First-principles data

According to PBEsol, CsRbAl2S4 (C2) (uniaxial [010] strain of -3%) has a static dielectric constant κ of 8.4. According to GW (G₀W₀@PBEsol), Cs2MgC2O6 (R-3m) has a computed Eg^dir of 5.354 eV. According to PBEsol+D3(BJ), InAlP2 (P3m1) (biaxially strained by +1.5% in the (0001) plane) has a strain energy of 5.093 meV per atom and an average in-plane normal stress (+ tensile, − compressive) of 2.357 GPa. At the LDA level, In2Ga2SSe3 (Pm) shows a volume per atom of 25.1 A^3/atom.